DFT results

clean In0.5Ga0.5As(110), surface Ga atom (bonded to 3 As, and to O of the adsorbate; 2.6 Å below the adsorbate-free surface's top heavy atom) beside intact adsorbed O2, coverage 0.69 per nm²
functional: HSE06 ΔSCF on r²SCAN+rVV10 geometries
remark: its lab check passed, but had no case like this; the alloy is an ordered stand-in; a bond of the surface opens
ΔBE(Ga 2p3/2) vs. the substrate peak: 0.13 eV

amorphous GeSe network, reaction Ge-Se + CH3OH → Ge-OCH3 + H-Se of one molecule with one Ge-Se bond, at one 2.36 Å bond picked for a low transition state, with the attacked Ge bonded to 4 Se, and the leaving Se to 2 Ge at an angle of 97° to the bond
functional: transition-state theory on r²SCAN+rVV10
remark: not checked against measurements; a learned potential made the glass; a higher saddle may lie on the way; no tunnelling or back reaction
base-10 logarithm of the ZPE-inclusive rate prefactor in s⁻¹ at 25 °C: 14.7
log₁₀ k (k in s⁻¹, from the reactant complex, 400 °C): 3.7
log10 per-bond rate (s⁻¹, equilibrated with 1 bar of gas, 400 °C): 1.0
base-10 logarithm of the ZPE-inclusive rate prefactor in s⁻¹ at 400 °C: 13.2
log₁₀ k (k in s⁻¹, from the reactant complex, 900 °C): 7.3
log10 per-bond rate (s⁻¹, equilibrated with 1 bar of gas, 900 °C): 2.6

non-crystalline In–Ga–Zn oxide with [In]:[Ga]:[Zn] = 1:4:1, Ga atom (bonded to 4 O; 3.49 Å from the defect) at an O vacancy holding one H (charge -1; as H on metal; the missing O was bonded to 1 In, 1 Ga and 1 Zn; nearest metals Ga at 1.7 Å, In at 2.0 Å, Zn at 2.2 Å, Ga at 3.2 Å and Ga at 3.7 Å)
functional: DFT (r2SCAN)
remark: not checked against measurements; a learned potential made the glass; metals trap two of the electrons, and in HSE06 such forms are almost never as stable as charge +1; without the cell's charged background, about 0.2 eV higher per unit of positive charge; with the core hole its sign may differ
initial-state Ga 1s binding energy relative to the average for gallium in the defect-free film: 0.18 eV
initial-state ΔBE(Ga 1s) vs. the same atom without the defect: 0.13 eV

loss of CH3 from adsorbed Al(CH3)2Cl, giving Al(CH3)Cl* and CH3*, on Al-terminated RuAl(100) already carrying 11.2 CO per nm², 1.07 nm² cell
functional: optB88-vdW//rev-vdW-DF2
remark: the same calculation in rev-vdW-DF2 missed its lab check on clean surfaces' barriers; the layer rearranges into a higher form than its reference, and a lower one may exist; the barrier may be far too high, as the top wasn't joined to the reactant; no saddle, as the path falls straight to the products
activation energy along the proposed path, from the adsorbed reactant: 3.88 eV
top of the proposed energy profile, with the gas-phase reactant as the zero of energy: 3.42 eV

formation of [Ba(C5H7O2)(H2O)7]⁺ from [Ba(H2O)9]²⁺ and C5H7O2⁻ with release of 2 H2O in aqueous solution, ligand, in any protonation state: acetylacetonate
functional: LC-ωPBE-D3(BJ)/SMD//B3LYP-D4 with no outer waters
remark: the same calculation in ωB97M-V/SMD missed its lab check; the method's mean absolute error on like measurements is 10.4 log units
binding constant expressed as log10 K at 25 °C: 5.0

Rh(100) surface carrying 0.9 adsorbed iodine atoms per nm², with no termination before adsorption, 1.15 nm² cell
functional: r²SCAN+rVV10
remark: its electronic state is in doubt
average Bader charge on added I atoms coordinated to 4 Rh: -0.05 e
mean I-Rh bond length for added iodine bonded to 4 Rh: 2.693 Å

hexagonal gallium nitride (GaN) [P6_3mc, No. 186], gallium recoil atom, wurtzite structure, bonded to 4 N, 192-atom cell at 0 K, kicked along [0.78 0.11 -0.89 -1], 52° from pointing at a bonded neighbour, on a line that passes 1.1 Å from the Ga atom 4.4 Å ahead, one trajectory after a recoil of 29.7 eV
functional: HSE06 on r²SCAN geometries
remark: not checked against measurements
stored defect energy after relaxation: 11.38 eV

cubic yttrium oxide [Ia-3, No. 206], Ca_Y center, on the Y site with 6 O neighbours at a mean 2.28 Å, net spin 1 μB at charge 0 and 0 μB at charge -1
functional: HISS
remark: the same atoms are lower as another defect; this method missed its lab check
(0/−1) thermodynamic transition level above the valence band edge: 1.14 eV
(0/−1) thermodynamic transition level below the conduction band edge: 5.28 eV

B3-type ZnO:La with cation-site occupancies of 4.17% La and 2.08% compensating vacancies, stress-free, one quasi-random Zn45La2O48 cell
functional: DFT (LDA)
remark: not checked against measurements
ΔE vs. wurtzite (B4): 12.2 meV per formula unit

α-cristobalite SiO2(101) surface with 4.9 single silanol groups per nm², C atom (in C3H9O4Si; bonded to 3 H and C) of the adsorbed product of the step O-SiHMe(OEt)* + O3 → O-SiMe(OEt)(OOOH)* (earlier: SiHMe(OEt)2 binds at O-H and loses OEt as EtOH), coverage 0.61 per nm²
functional: r²SCAN ΔSCF on r²SCAN+rVV10 geometries
remark: not checked against measurements; the product may have lower forms
core-level C 1s binding-energy shift (relative to C bonded to 3 H and C in gaseous SiHMe(OEt)2): -0.11 eV
initial-state part of the C 1s shift (relative to C bonded to 3 H and C in gaseous SiHMe(OEt)2): 0.55 eV
final-state (screening) part of the C 1s shift (relative to C bonded to 3 H and C in gaseous SiHMe(OEt)2): -0.66 eV

single-layer WS2 with an amorphous HfO2 overlayer, Hf atom (bonded to 5 O at 1.93 to 2.12 Å; 2.5 Å from the defect's centre; 2.0 Å into the amorphous HfO2 from the interface) at an O vacancy (charge +2; 2.1 Å into the amorphous HfO2 from the interface) in a stack
functional: r²SCAN ΔSCF on HSE06+D3(BJ) geometries
remark: atoms' shifts narrowly missed their lab check; one small model of the interface; includes a wider rearrangement of the stack; the frozen core made Hf's shifts 21% too large in test molecules
change in the same atom's Hf 4f binding energy on introducing the defect: 0.45 eV

reaction Si3H8* → SiH3SiH2* + SiH3* on the Ni/Si termination of NiSi(111) precovered by CH2CHCH2 at 1.7 per nm², 1.16 nm² cell
functional: RPBE//rev-vdW-DF2
remark: not checked against measurements
energy of reaction with all species adsorbed separately: -1.27 eV

Si0.5Ge0.5(100) with each dimer bearing OH at its Si end and H at its Ge end, on alternating sides from dimer to dimer along the row, band of the O-H stretch of weakly hydrogen-bonded OH bonded to Si (2 modes per cell) at the reacting site after the step O-H* + SiMe3(NMe2) → O-SiMe3* + HNMe2, 1.2 nm² cell
functional: DFT (PBEsol)
remark: one random arrangement of the alloy; the product may have lower forms
bond length averaged over the stretching bonds: 0.977 Å

atomic C on mixed-terminated (Al/Co) CoAl(110) precovered with 6.6 CO species per nm², 0.91 nm² cell
functional: r²SCAN+rVV10//rev-vdW-DF2
remark: the same calculation in rev-vdW-DF2 missed its lab check on clean surfaces; the layer rearranges into a higher form than its reference, and a lower one may exist; the slab's lower magnetic state isn't used
formation energy with CH4(g) and H2(g) as reference states: 1.98 eV
weakening of adsorption relative to the clean surface (positive if weaker): 0.48 eV

theta-alumina, N_O-V_Al complex, charge +3, spin 1/2, on the Al site with 4 O at a mean 1.77 Å and the O site with 3 Al at a mean 1.83 Å, about Cs symmetry, nucleus: N with 3 O at 1.32 to 1.34 Å, part of the defect and with the most spin
functional: hybrid DFT (HSE06)
¹⁴N A-tensor eigenvalue of smallest magnitude: 91.9 MHz
principal component of A(¹⁴N) with the second-largest magnitude: 92.6 MHz
¹⁴N HFC tensor principal value of greatest magnitude: 188 MHz
core contribution to A_iso(¹⁴N): -29.5 MHz

wurtzite aluminum nitride, Be_Al-H_i complex, charge -1, spin 1/2, about Cs symmetry, nucleus: Al with 4 N at 1.90 to 1.92 Å and 1 H at 2.05 Å, 2.05 Å from the atom with the most spin
functional: DD-PBE0 on HSE06 geometries
remark: this charge is never the stable one; the isotropic part lacks core polarization
a_iso(²⁷Al): -12.5 MHz
²⁷Al dipolar hyperfine coupling b (A∥ = a_iso + 2b): 1.62 MHz

β-Si3N4(10-10) with 4.5 NH2/nm² and 4.5 NH/nm², gain peak (mostly the C-H stretch of CH3 bonded to N) in the infrared difference spectrum (after less before, reacting groups only, field normal to the surface, 20 cm-1 line width) of the step N-H* + Hf(NMe2)4 → N-Hf(NMe2)3* + HNMe2, 1.3 nm² cell
functional: r²SCAN+rVV10
remark: not checked against measurements; the product may have lower forms
IR intensity gain per cell, expressed as a single line of equal peak height: 8.5 km/mol

amorphous GaZnO_x (Ga/Zn = 1/1), O atom (bonded to 1 Ga and 2 Zn; 3.42 Å from the defect) at interstitial H (charge -1; as H on metal; nearest metals Zn at 1.6 Å, Zn at 1.7 Å, Ga at 3.2 Å, Ga at 3.2 Å and Ga at 3.5 Å)
functional: DFT (r2SCAN)
remark: not checked against measurements; a learned potential made the glass; usually not the lowest form at this charge; includes a lasting rearrangement of the glass; without the cell's charged background, about 0.2 eV higher per unit of positive charge; with the core hole its sign may differ
initial-state O 1s binding energy relative to the average for oxygen in the defect-free film: -0.14 eV
initial-state ΔBE(O 1s) vs. the same atom without the defect: 0.23 eV

Ni3Si [Pm-3m], Na migration by the vacancy mechanism, on Ni's site, paired with a vacancy of Ni
functional: DFT (r2SCAN)
net Bader charge of the Na atom in the transition state: 0.73 e
m_Na at the TS: 0 Bohr magnetons
relaxation volume ΔV_rel at the transition state: 5.8 Å3
shortest Na–Ni separation in the transition-state geometry: 2.45 Å
shortest Na–Si separation in the transition-state geometry: 2.62 Å

Ti-N bond breaking by aqueous HBr etchant on surface-oxidized Ti nitride (surface cluster model Ti(OH)3-NHTi(OH)3), 3 further explicit waters, etchant at 1 mol/L, its parts already together, a path on which the metal first binds the new group
functional: ωB97M-V/SMD//B3LYP-D4
remark: this method missed its lab check; includes the metal's uptake of water; the metal may hold too few waters; forms with a further bridge, which can be much lower, were left out
G_rel of the reactant complex (RC) at 25 °C, with the infinitely separated reactants set to zero: -63.7 kJ/mol
Gibbs free energy change at 25 °C from the separated reactants to transition state 1 (Ti-Br bond-forming step): -47.2 kJ/mol
G(intermediate) − G(separated reactants) at 25 °C (bond intact, new non-aqua ligand on the metal): -55.7 kJ/mol
ΔG(separated reactants → product complex) at 25 °C: -112.0 kJ/mol

EtOH adsorbed on bare tetragonal SrTiO3(001), TiO2-ended, coverage 0.83 per nm², intact
functional: r²SCAN+rVV10
remark: the real surface's reconstruction is left out
shortest bond from adsorbate O to surface Ti: 2.15 Å
shortest hydrogen bond (O-H···O), adsorbate H to acceptor: 1.90 Å
largest C-O bond length change upon adsorption: 0.021 Å
largest O-H bond length change upon adsorption: 0.021 Å

rhombohedral lanthanum aluminate, Co_Al center, in its lowest form at each charge
functional: DFT (r2SCAN)
remark: not checked against measurements
(0/−1) thermodynamic transition level above the valence band edge: 2.50 eV

amorphous InZnO_x (In/Zn = 1/5), Zn atom (bonded to 4 O; 3.90 Å from the defect) at an O vacancy holding one H (charge +1; as H on metal; the missing O was bonded to 4 Zn; nearest metals Zn at 1.9 Å, Zn at 2.0 Å, Zn at 2.1 Å, Zn at 2.1 Å and Zn at 3.5 Å)
functional: HSE06 on r²SCAN geometries
remark: such values missed their lab check; a learned potential made the glass
⁶⁷Zn C_Q: -24.9 MHz

gas-phase ion-pair formation e⁻ + VCp(OH) → VCp⁺ + OH⁻ + e⁻
functional: B2GP-PLYP-D3(BJ)//ωB97X-D3(BJ)
remark: not checked against measurements
thermochemical threshold at 0 K: 9.33 eV